triclinic silver cadmium zinc fluoride AgCd₂ZnF₈ (space group P1̄) was studied in r2SCAN meta-GGA, where its nearest-neighbour bond length d(Zn–F) equals 1.98 angstrom, its nearest-neighbour bond length d(Ag–F) equals 2.10 angstrom and its nearest-neighbour bond length d(Cd–F) equals 2.18 angstrom.
Within r2SCAN meta-GGA, orthorhombic NpNa₂TeO₇ (space group Ama2) is found to have a Bader volume averaged over Na sites of 8.7 Å^3, a Bader volume averaged over Np sites of 14.1 Å^3, a Bader volume averaged over Te sites of 8.4 Å^3 and a Bader volume averaged over O sites of 15.2 Å^3.